| formula | symmetry | case | functional | result |
|---|---|---|---|---|
| VSeTe | - | sheet | DFT-PBE | mean nearest-neighbour (NN) spacing 2.577 Å; thickness excluding van der Waals radii 3.342 Å; cell parameter a 3.473 Å; mean bond length between the V site and its 6 nearest neighbours 2.614 Å |
| ordered Mg0.5Zn0.5S0.5Se0.5 | R3m | lattice parameters set to CdZnSSe values | DFT-PBEsol | mean nearest-neighbour (NN) spacing 2.413 Å; mean bond length between the Mg site and its 4 nearest neighbours 2.510 Å |
| MgB2ZrO6 | R-3 | lattice parameters set to MgB2TiO6 values | DFT-PBEsol | mean nearest-neighbour (NN) spacing 1.505 Å; mean bond length between the Zr site and its 6 nearest neighbours 2.069 Å |
| PbMgO2 | - | sheet | DFT-PBE | mean nearest-neighbour (NN) spacing 2.058 Å; thickness excluding van der Waals radii 6.726 Å; cell parameter a 4.731 Å; b 5.097 Å; mean bond length between the Pb site and its 4 nearest neighbours 2.395 Å |
| GaScO3 | Cm | lattice parameters set to ScAlO3 values | DFT-PBEsol | mean nearest-neighbour (NN) spacing 1.901 Å; Ga-site bond distance averaged over the first neighbor shell 1.946 Å |
| SnO | - | sheet, -1.5% uniaxial strain along a shortest lattice vector | DFT-r2SCAN | mean nearest-neighbour (NN) spacing 2.217 Å; thickness excluding van der Waals radii 2.354 Å; shortest O–neighbor distance in the first coordination shell 2.217 Å; distance from oxygen to the furthest atom in its first coordination sphere 2.234 Å; resulting in-plane strain in the transverse direction 1.483 % |
| ordered W0.75Mo0.25O3 | Amm2 | under uniaxial strain of +2.4% in the [010] direction, other dimensions fixed | DFT-r2SCAN | mean nearest-neighbour (NN) spacing 1.831 Å; shortest O–neighbor distance in the first coordination shell 1.723 Å; distance from oxygen to the furthest atom in its first coordination sphere 1.919 Å |
| ordered W0.5Mo0.5S2 | - | two-dimensional crystal | DFT-PBE | mean nearest-neighbour (NN) spacing 2.414 Å; thickness excluding van der Waals radii 3.135 Å; cell parameter a 3.186 Å; b 5.518 Å; mean bond length between the Mo site and its 6 nearest neighbours 2.417 Å |
| CuGeP2 | I-42d | lattice parameters set to CuSnP2 values | DFT-PBE | mean nearest-neighbour (NN) spacing 2.395 Å; mean bond length between the Ge site and its 4 nearest neighbours 2.461 Å |
| ordered NiHf0.5Ti0.5O3 | R3 | (0001) in-plane biaxial strain of +1.6%, no out-of-plane cell relaxation | DFT-r2SCAN | mean nearest-neighbour (NN) spacing 1.984 Å; shortest Ni–neighbor distance in the first coordination shell 2.057 Å; distance from nickel to the furthest atom in its first coordination sphere 2.169 Å |
| Hf4PbSrBa2O12 | I4/mmm | under uniaxial strain of -2.4% in the [100] direction, other dimensions fixed | DFT-r2SCAN | mean nearest-neighbour (NN) spacing 2.211 Å; shortest Ba–neighbor distance in the first coordination shell 2.856 Å; distance from barium to the furthest atom in its first coordination sphere 2.940 Å |
| ordered Ga0.4Al0.6 | C2/m | (001) in-plane biaxial strain of -3.6%, no out-of-plane cell relaxation | DFT-PBE | mean nearest-neighbour (NN) spacing 2.773 Å; shortest Ga–neighbor distance in the first coordination shell 2.766 Å; distance from gallium to the furthest atom in its first coordination sphere 2.951 Å |